Calculated properties

1. Fe2CoPd in P4/mmm: PBE min. optical phonon freq. at Γ (imag. as negative) 113.0 cm^-1
2. BiSbSeTe2, sheet: PBE (remark: doubtful) VBM depth below vacuum 5.68 eV
3. tetragonal ordered Sr1.5Ca0.5HgSn in P-4m2: BLYP (remark: doubtful: the gap is so narrow that the bands may be inverted) m_e* 0.41 mₑ
4. Fe2As in P4/nmm, Pt substituting for Fe (12-fold site), 1 in 16: r2SCAN+rVV10 (remark: doubtful: it includes the strain energy of another functional's geometry) energy of substitution -0.06 eV